Compound & Case & Theory & Remark & Result \\
\hline
Si–O bond cleavage in SiF3-OSiH3 (a cluster model of SiO2) by F⁻ in aqueous solution & explicit solvation by 3 further H2O, 1 mol dm⁻³ etchant, by an associative mechanism & ωB97M-V/C-PCM//B3LYP-D4 & this method missed its lab check & complexation free energy at 25 °C (reactant complex minus separated reactants) 43.2 kJ mol⁻¹; G(first intermediate, adduct) − G(separated reactants) at 25 °C -33.5 kJ mol⁻¹; ΔG_TS2 relative to the free reactants (Si-O bond forming, T = 25 °C) -19.0 kJ mol⁻¹; relative Gibbs energy of the adduct INT2 (25 °C, separated reactants as zero) -34.3 kJ mol⁻¹; G(TS3, 3 H transfers) − ΣG(isolated reactants) at 25 °C 8.4 kJ mol⁻¹; Gibbs free energy change for forming the third intermediate (adduct) from the isolated reactants at 25 °C -13.2 kJ mol⁻¹ \\
m-Hf0.5Zr0.5O2 (-101) slab in vacuum (P21/c, 8 cation layers) & alternating Hf and Zr planes, -1.5% biaxial strain, clean surfaces & HSE06 on r²SCAN+rVV10 geometries & this method missed its lab check; the k-mesh can miss a band edge & IP (bulk VBM, average of both sides) 7.51 eV \\
gaseous Hf(OiPr) & name: isopropoxohafnium & binary-encounter-Bethe (BEB) theory on Hartree-Fock orbitals with an ωB97M-V threshold & not checked against measurements; its ionization threshold is unsure; Hartree-Fock's electronic state may differ from DFT's & electron-impact ionization rate constant (Maxwellian EEDF, Te = 2 eV) 2.6e-15 m³/s; electron-impact ionization rate constant (Maxwellian EEDF, Te = 3 eV) 1.1e-14 m³/s; electron-impact ionization rate constant (Maxwellian EEDF, Te = 5 eV) 4e-14 m³/s; electron-impact ionization rate constant (Maxwellian EEDF, Te = 10 eV) 1.4e-13 m³/s \\
sphalerite zinc telluride & Cl_i & HSE & a lower state may be missing; spin-orbit coupling matters here, and is left out; this method missed its lab check & transition level (1+/1−) above Ev 0.88 eV; transition level (1+/1−) below Ec 1.44 eV \\